DFT results

At the r2SCAN level, an O atom (bonded to 2 Ga and 1 Zn; 2.91 Å from the defect) at an O vacancy holding one H (charge +1; as H on metal; the missing O was bonded to 1 Ga and 3 Zn; nearest metals Zn at 2.0 Å, Zn at 2.0 Å, Ga at 2.1 Å, Zn at 2.1 Å and Ga at 3.2 Å) in amorphous Ga-Zn oxide (Ga:Zn = 1:1) (remark: such values missed their lab check; a learned potential made the glass) shows a quadrupole coupling C_Q of ¹⁷O of 5.06 MHz and a field-gradient asymmetry η of 0.71.
According to HSE06 on r²SCAN geometries, an O atom (bonded to 3 In; 3.35 Å from the defect) at interstitial H (charge +1; as a hydroxyl; nearest metals Zn at 2.4 Å, Zn at 2.5 Å, Zn at 2.5 Å, In at 2.6 Å and In at 2.7 Å) in amorphous indium gallium zinc oxide with an atomic ratio of In:Ga:Zn = 5:1:3 (remark: such values missed their lab check; a learned potential made the glass; the structure isn't a minimum in HSE06; includes a lasting rearrangement of the glass) has a quadrupole coupling C_Q of ¹⁷O of 5.98 MHz.
At the r2SCAN level, an O atom (bonded to 4 In; 3.15 Å from the defect) at interstitial H (charge -1; as a hydroxyl; nearest metals In at 2.6 Å, In at 2.6 Å, In at 2.7 Å, In at 2.8 Å and In at 3.1 Å) in amorphous indium gallium zinc oxide with an atomic ratio of In:Ga:Zn = 10:1:1 (remark: such values missed their lab check; a learned potential made the glass; it may ionize in a larger cell; metals trap two of the electrons, and in HSE06 such forms are almost never as stable as charge +1) shows a quadrupole coupling C_Q of ¹⁷O of 3.15 MHz and a field-gradient asymmetry η of 0.83.
According to LAK on r²SCAN geometries, an O atom (neighbours In at 2.06 Å (which has 6 O), In at 2.13 Å (5 O), Zn at 2.14 Å (5 O), In at 2.37 Å (4 O); 3.51 Å from the defect) at an O vacancy holding one H (charge -1; as H on metal; the missing O was bonded to 2 In, 1 Ga and 1 Zn; nearest metals Ga at 1.6 Å, In at 2.1 Å, In at 2.2 Å, Zn at 2.9 Å and Zn at 3.0 Å) in amorphous indium gallium zinc oxide with an atomic ratio of In:Ga:Zn = 3:2:1 (remark: such values missed their lab check; a learned potential made the glass; it may ionize in a larger cell; metals trap two of the electrons, and in HSE06 such forms are almost never as stable as charge +1) has a quadrupole coupling C_Q of ¹⁷O of -2.77 MHz and a field-gradient asymmetry η of 0.31.
According to r2SCAN, an O atom (bonded to 2 Ga and 1 Zn; 2.94 Å from the defect) at an O vacancy holding two H (charge 0; as two H on metals; the missing O was bonded to 3 Ga; nearest metals Ga at 1.8 Å, Ga at 2.1 Å, Ga at 2.2 Å, Ga at 3.1 Å and Zn at 3.4 Å) in amorphous gallium zinc oxide with an atomic Ga:Zn ratio of 5:1 (remark: such values missed their lab check; a learned potential made the glass) has a quadrupole coupling C_Q of ¹⁷O of 4.53 MHz and a field-gradient asymmetry η of 0.54.
At the r2SCAN level, an O atom (bonded to 3 Ga at 1.80 to 1.89 Å) in amorphous indium gallium oxide with an atomic In:Ga ratio of 1:5 (defect-free, quenched sample 8) (remark: such values missed their lab check; a learned potential made the glass) shows a quadrupole coupling C_Q of ¹⁷O of 4.65 MHz and a field-gradient asymmetry η of 0.46.
At the HSE06 on r²SCAN geometries level, an O atom (bonded to 4 In at 2.05 to 2.30 Å) in amorphous indium zinc oxide with an atomic In:Zn ratio of 2:1 (defect-free, quenched sample 3) (remark: such values missed their lab check; a learned potential made the glass) shows a quadrupole coupling C_Q of ¹⁷O of -4.07 MHz.
At the LAK on r²SCAN geometries level, an O atom (bonded to 1 In and 3 Zn; to 4 Zn without the defect; 3.83 Å from the defect) at an O vacancy holding one H (charge -1; as H on metal; the missing O was bonded to 3 In and 1 Zn; nearest metals Zn at 1.8 Å, In at 1.9 Å, Zn at 2.0 Å, In at 2.8 Å and In at 3.7 Å) in amorphous indium zinc oxide with an atomic In:Zn ratio of 1:3 (remark: such values missed their lab check; a learned potential made the glass; it may ionize in a larger cell; metals trap two of the electrons, and in HSE06 such forms are almost never as stable as charge +1; includes a lasting rearrangement of the glass) shows a quadrupole coupling C_Q of ¹⁷O of 1.84 MHz.
According to LAK on r²SCAN geometries, an O atom (bonded to 3 Ga; 3.00 Å from the defect) at interstitial H (charge +1; as a hydroxyl; nearest metals Ga at 2.4 Å, Zn at 2.5 Å, Zn at 2.6 Å, Ga at 2.7 Å and Ga at 3.0 Å) in amorphous gallium zinc oxide with an atomic Ga:Zn ratio of 2:1 (remark: such values missed their lab check; a learned potential made the glass; includes a lasting rearrangement of the glass) has a quadrupole coupling C_Q of ¹⁷O of 3.56 MHz.
At the HSE06 on r²SCAN geometries level, an O atom (bonded to 2 Ga and 2 Zn; to 2 Ga and 1 Zn without the defect; 3.66 Å from the defect) at an O vacancy holding one H (charge -1; as H on metal; the missing O was bonded to 1 In and 2 Ga; nearest metals Ga at 1.7 Å, Ga at 2.1 Å, Ga at 2.5 Å, In at 3.2 Å and In at 3.4 Å) in amorphous indium gallium zinc oxide with an atomic ratio of In:Ga:Zn = 1:2:1 (remark: such values missed their lab check; a learned potential made the glass; metals trap two of the electrons, and in HSE06 such forms are almost never as stable as charge +1; includes a lasting rearrangement of the glass) shows a quadrupole coupling C_Q of ¹⁷O of 2.58 MHz.
At the r2SCAN level, an O atom (bonded to 2 In, 1 Ga and 1 Zn; 3.09 Å from the defect) at an O vacancy with one H 3.9 Å away (charge -1; as H on metal; the missing O was bonded to 2 In and 1 Ga; the metals nearest to the vacant site are In at 1.6 Å, In at 2.0 Å, In at 2.9 Å, In at 3.5 Å and Ga at 3.5 Å) in a-InGaZnO4 at a low density of 5.24 g/cm³ (remark: such values missed their lab check; a learned potential made the glass; metals trap two of the electrons, and in HSE06 such forms are almost never as stable as charge +1) shows a quadrupole coupling C_Q of ¹⁷O of 1.86 MHz and a field-gradient asymmetry η of 0.52.
At the HSE06 on r²SCAN geometries level, an O atom (bonded to 2 In and 1 Ga; 3.22 Å from the defect) at interstitial H (charge -1; as H on metal; nearest metals Ga at 1.7 Å, Zn at 1.8 Å, Ga at 2.7 Å, Ga at 3.1 Å and In at 3.2 Å) in amorphous indium gallium zinc oxide with an atomic ratio of In:Ga:Zn = 2:3:1 (remark: such values missed their lab check; a learned potential made the glass; usually not the lowest form at this charge) shows a quadrupole coupling C_Q of ¹⁷O of 4.37 MHz.
According to r2SCAN, an O atom (bonded to 1 In and 2 Zn; 3.73 Å from the defect) at interstitial H (charge +1; as a hydroxyl; nearest metals Zn at 2.4 Å, Zn at 2.4 Å, In at 2.7 Å, In at 2.9 Å and Ga at 3.0 Å) in amorphous indium gallium zinc oxide with an atomic ratio of In:Ga:Zn = 3:1:1 (remark: such values missed their lab check; a learned potential made the glass) has a quadrupole coupling C_Q of ¹⁷O of 5.39 MHz and a field-gradient asymmetry η of 0.66.
According to r2SCAN, an O atom (bonded to 1 Ga and 2 Zn; 2.94 Å from the defect) at an O vacancy holding two H (charge +2; as one H on metal and a hydroxyl; the missing O was bonded to 1 Ga and 3 Zn; nearest metals Ga at 1.7 Å, Zn at 2.3 Å, Zn at 2.8 Å, Zn at 3.0 Å and Zn at 3.4 Å) in amorphous gallium zinc oxide with an atomic Ga:Zn ratio of 1:2 (remark: such values missed their lab check; a learned potential made the glass) has a quadrupole coupling C_Q of ¹⁷O of 4.58 MHz and a field-gradient asymmetry η of 0.20.
At the HSE06 on r²SCAN geometries level, an O atom (bonded to 2 In and 2 Zn at 1.96 to 2.26 Å) in amorphous indium zinc oxide with an atomic In:Zn ratio of 1:1 (defect-free, quenched sample 6) (remark: such values missed their lab check; a learned potential made the glass) shows a quadrupole coupling C_Q of ¹⁷O of -1.54 MHz.
According to r2SCAN, an O atom (bonded to 3 Ga; 3.06 Å from the defect) at interstitial H (charge -1; as a hydroxyl; nearest metals Ga at 2.4 Å, Ga at 2.5 Å, Ga at 2.5 Å, In at 2.9 Å and Ga at 3.2 Å) in amorphous In-Ga oxide (In:Ga = 1:2) (remark: such values missed their lab check; a learned potential made the glass; metals trap two of the electrons, and in HSE06 such forms are almost never as stable as charge +1) has a quadrupole coupling C_Q of ¹⁷O of 5.46 MHz and a field-gradient asymmetry η of 0.66.
At the LAK on r²SCAN geometries level, an O atom (bonded to 4 In; 2.79 Å from the defect) at an O vacancy holding two H (charge 0; as two H on metals; the missing O was bonded to 2 In and 1 Zn; nearest metals Zn at 1.9 Å, In at 2.2 Å, In at 2.4 Å, Zn at 3.2 Å and In at 3.4 Å) in amorphous In-Zn oxide (In:Zn = 5:1) (remark: such values missed their lab check; a learned potential made the glass; the structure isn't a minimum in HSE06) shows a quadrupole coupling C_Q of ¹⁷O of 1.98 MHz.
According to r2SCAN, an O atom (bonded to 3 In; 3.47 Å from the defect) at an O vacancy (charge +2; the missing O was bonded to 4 In; nearest metals In at 2.1 Å, In at 2.2 Å, In at 2.4 Å, In at 2.7 Å and In at 3.2 Å) in amorphous In-Ga oxide (In:Ga = 2:1) (remark: such values missed their lab check; a learned potential made the glass) has a quadrupole coupling C_Q of ¹⁷O of 4.41 MHz and a field-gradient asymmetry η of 0.61.
According to HSE06 on r²SCAN geometries, an O atom (bonded to 2 In and 2 Zn; 3.77 Å from the defect) at an O vacancy (charge +2; the missing O was bonded to 1 In and 3 Zn; nearest metals Zn at 1.8 Å, Zn at 2.0 Å, Zn at 2.2 Å, In at 2.4 Å and Ga at 3.5 Å) in amorphous In-Ga-Zn oxide (In:Ga:Zn = 1:1:4) (remark: such values missed their lab check; a learned potential made the glass) has a quadrupole coupling C_Q of ¹⁷O of 2.76 MHz.
At the HSE06 on r²SCAN geometries level, an O atom (bonded to 2 In and 2 Ga; 3.68 Å from the defect) at an O vacancy (charge 0; the missing O was bonded to 4 In; nearest metals In at 1.7 Å, In at 2.2 Å, In at 2.4 Å, In at 2.8 Å and In at 3.3 Å) in amorphous indium gallium oxide with an atomic In:Ga ratio of 3:1 (remark: such values missed their lab check; a learned potential made the glass; it may ionize in a larger cell) shows a quadrupole coupling C_Q of ¹⁷O of -2.51 MHz.
According to HSE06 on r²SCAN geometries, an O atom (bonded to 1 In and 2 Ga; 3.63 Å from the defect) at interstitial H (charge -1; as H on metal; nearest metals Ga at 1.5 Å, Ga at 1.7 Å, Ga at 2.9 Å, In at 3.0 Å and In at 3.3 Å) in amorphous indium gallium oxide with an atomic In:Ga ratio of 1:1 (remark: such values missed their lab check; a learned potential made the glass; usually not the lowest form at this charge) has a quadrupole coupling C_Q of ¹⁷O of 4.39 MHz.
According to LAK on r²SCAN geometries, an O atom (bonded to 2 Ga and 1 Zn; 3.33 Å from the defect) at interstitial H (charge -1; as H on metal; nearest metals Zn at 1.8 Å, In at 1.9 Å, Ga at 2.9 Å, Zn at 2.9 Å and In at 3.1 Å) in amorphous indium gallium zinc oxide with an atomic ratio of In:Ga:Zn = 1:4:1 (remark: such values missed their lab check; a learned potential made the glass; usually not the lowest form at this charge) has a quadrupole coupling C_Q of ¹⁷O of 4.47 MHz.
At the LAK on r²SCAN geometries level, an O atom (bonded to 1 Ga and 2 Zn; 3.72 Å from the defect) at interstitial H (charge -1; as H on metal; nearest metals Ga at 1.6 Å, Ga at 2.0 Å, Ga at 2.9 Å, In at 3.0 Å and Zn at 3.3 Å) in amorphous indium gallium zinc oxide with an atomic ratio of In:Ga:Zn = 1:3:6 (remark: such values missed their lab check; a learned potential made the glass; usually not the lowest form at this charge) shows a quadrupole coupling C_Q of ¹⁷O of 5.05 MHz.
At the r2SCAN level, an O atom (bonded to 4 Zn; 2.78 Å from the defect) at interstitial H (charge +1; as a hydroxyl; nearest metals Zn at 2.3 Å, Zn at 2.5 Å, Zn at 2.5 Å, Zn at 2.6 Å and Zn at 2.7 Å) in amorphous gallium zinc oxide with an atomic Ga:Zn ratio of 1:5 (remark: such values missed their lab check; a learned potential made the glass) shows a quadrupole coupling C_Q of ¹⁷O of 2.59 MHz and a field-gradient asymmetry η of 0.84.
At the HSE06 on r²SCAN geometries level, an O atom (bonded to 4 Zn; 3.21 Å from the defect) at an O vacancy holding one H (charge +1; as H on metal; the missing O was bonded to 4 Zn; nearest metals Zn at 1.9 Å, Zn at 1.9 Å, Zn at 2.4 Å, Zn at 3.1 Å and Zn at 3.2 Å) in amorphous indium zinc oxide with an atomic In:Zn ratio of 1:2 (remark: such values missed their lab check; a learned potential made the glass; the sign means little, as η is near 1) shows a quadrupole coupling C_Q of ¹⁷O of 2.19 MHz.
At the r2SCAN level, an O atom (bonded to 1 In, 1 Ga and 1 Zn; 3.95 Å from the defect) at interstitial H (charge -1; as a hydroxyl; nearest metals Zn at 2.5 Å, Ga at 2.7 Å, Zn at 2.7 Å, In at 2.9 Å and In at 2.9 Å) in amorphous In-Ga-Zn oxide (In:Ga:Zn = 2:1:3) (remark: such values missed their lab check; a learned potential made the glass; it may ionize in a larger cell; metals trap two of the electrons, and in HSE06 such forms are almost never as stable as charge +1; includes a lasting rearrangement of the glass) shows a quadrupole coupling C_Q of ¹⁷O of 4.12 MHz and a field-gradient asymmetry η of 0.23.
At the HSE06 on r²SCAN geometries level, an O atom (bonded to 4 Ga; 3.67 Å from the defect) at interstitial H (charge -1; as a hydroxyl; nearest metals Ga at 2.4 Å, Ga at 2.5 Å, Ga at 2.7 Å, Ga at 3.3 Å and Ga at 3.3 Å) in Ga2O3 (amorphous) (remark: such values missed their lab check; a learned potential made the glass; metals trap two of the electrons; includes a lasting rearrangement of the glass; the sign means little, as η is near 1) shows a quadrupole coupling C_Q of ¹⁷O of 1.91 MHz.
According to r2SCAN, an O atom (bonded to 2 In and 2 Zn; 3.66 Å from the defect) at interstitial H (charge -1; as a hydroxyl; nearest metals Zn at 2.3 Å, Zn at 2.3 Å, Zn at 2.6 Å, In at 2.6 Å and In at 2.6 Å) in amorphous indium zinc oxide with an atomic In:Zn ratio of 1:5 (remark: such values missed their lab check; a learned potential made the glass; metals trap two of the electrons, and in HSE06 such forms are almost never as stable as charge +1; the sign means little, as η is near 1) has a quadrupole coupling C_Q of ¹⁷O of -3.35 MHz and a field-gradient asymmetry η of 0.94.
According to LAK on r²SCAN geometries, an O atom (bonded to 2 Ga and 1 Zn; 3.02 Å from the defect) at an O vacancy holding one H (charge +1; as H on metal; the missing O was bonded to 2 Ga and 1 Zn; nearest metals Ga at 1.8 Å, Zn at 2.2 Å, Ga at 2.9 Å, Zn at 3.1 Å and Zn at 3.2 Å) in amorphous indium gallium zinc oxide with an atomic ratio of In:Ga:Zn = 1:1:2 (remark: such values missed their lab check; a learned potential made the glass; includes a lasting rearrangement of the glass) has a quadrupole coupling C_Q of ¹⁷O of 3.58 MHz.
According to HSE06 on r²SCAN geometries, an O atom (bonded to 1 In, 1 Ga and 1 Zn at 1.85 to 2.07 Å) in amorphous indium gallium zinc oxide with an atomic ratio of In:Ga:Zn = 2:1:2 (defect-free, quenched sample 6) (remark: such values missed their lab check; a learned potential made the glass) has a quadrupole coupling C_Q of ¹⁷O of 5.40 MHz.
At the HSE06 on r²SCAN geometries level, an O atom (bonded to 2 In and 2 Zn; 2.53 Å from the defect) at an O vacancy holding one H (charge -1; as H on metal; the missing O was bonded to 3 In and 1 Zn; nearest metals In at 2.0 Å, In at 2.0 Å, Zn at 2.3 Å, In at 2.7 Å and Zn at 3.2 Å) in amorphous indium gallium zinc oxide with an atomic ratio of In:Ga:Zn = 4:2:3 (remark: such values missed their lab check; a learned potential made the glass; it may ionize in a larger cell; metals trap two of the electrons, and in HSE06 such forms are almost never as stable as charge +1) shows a quadrupole coupling C_Q of ¹⁷O of -3.81 MHz.
According to LAK on r²SCAN geometries, an O atom (bonded to 1 In, 1 Ga and 1 Zn; 3.71 Å from the defect) at an O vacancy holding two H (charge +2; as one H on metal and a hydroxyl; the missing O was bonded to 1 In, 2 Ga and 1 Zn; nearest metals Ga at 1.7 Å, Zn at 2.0 Å, In at 2.2 Å, Ga at 2.9 Å and In at 3.8 Å) in amorphous indium gallium zinc oxide with an atomic ratio of In:Ga:Zn = 2:1:1 (remark: such values missed their lab check; a learned potential made the glass) has a quadrupole coupling C_Q of ¹⁷O of 4.62 MHz.